Simulation summary

* KSbB₂O₆ (space group Cc, monoclinic): DFT-HSE06 high-frequency dielectric constant ε_∞ 2.78, index of refraction (n) 1.67, optical birefringence 0.089, sub-bandgap reflectance 0.062, high-frequency polarizability α_∞ 10.9 Å³ per formula unit
* KAsF6 (space group R-3): DFT-r2SCAN mass-specific isochoric heat capacity at 298 K 0.692 J/g·K
* CaSn(H₂PO₂)₆ (space group R-3, rhombohedral): r2SCAN+rVV10 rms displacement of Ca along c at 298 K 0.109 Å, √⟨u_⊥c²⟩ of Ca at 298 K 0.153 Å, rms displacement of Sn along c at 298 K 0.099 Å, √⟨u_⊥c²⟩ of Sn at 298 K 0.125 Å, rms displacement of H along c at 298 K 0.228 Å, √⟨u_⊥c²⟩ of H at 298 K 0.226 Å
* InAlO₃ (space group P6₃/mmc, hexagonal), electrons in the conduction band: r2SCAN+SOC absolute Seebeck coefficient S(T = 900 K) at doping level N = 1e+18 cm⁻³ -481 μV K⁻¹, absolute Seebeck coefficient S(T = 900 K) at doping level N = 1e+19 cm⁻³ -286 μV K⁻¹, absolute Seebeck coefficient S(T = 900 K) at doping level N = 1e+20 cm⁻³ -119 μV K⁻¹